{"formula": "amorphous SiO2 with 4.1 OH/nm²", "case": "(2,4-dimethylpentadienyl)(ethylcyclopentadienyl)ruthenium adsorbed, 1.45 nm² cell", "xc": "transition-state theory on HSE06-D3(BJ)//r2SCAN+rVV10", "remark": "not checked against measurements; one patch of a glass that a learned potential made; the slab has a lower form", "molecular desorption activation energy from the local Arrhenius slope at 250 °C [eV]": 1.21, "log10 of the rate constant for non-dissociative desorption in s⁻¹ at 150 °C": 3.8, "log10 of the rate constant for non-dissociative desorption in s⁻¹ at 250 °C": 6.6, "log10 of the rate constant for non-dissociative desorption in s⁻¹ at 350 °C": 8.4, "log10 of the rate constant for non-dissociative desorption in s⁻¹ at 450 °C": 9.8}